{"compound": "reconstructed F-terminated amorphous Al2O3", "system": "one impact of a neutral 25 eV Ar atom, incident along the normal, aimed at a point 0.1 Å from the highest Al atom, on a line that passes 0.84 Å from F 1.3 Å above the top and 0.10 Å from Al at the top, slab at 0 K, at the moment of the greatest force on the projectile", "method": "r²SCAN molecular dynamics", "remark": "one trajectory, not a mean; a learned potential made the glass", "force acting on the projectile [eV/Å]": 21.9, "distance r from the incident particle to the nearest F atom [Å]": 1.65, "projectile depth d below the host's uppermost atom (d < 0 above it) [Å]": -2.44, "instantaneous projectile kinetic energy [eV]": 14.85}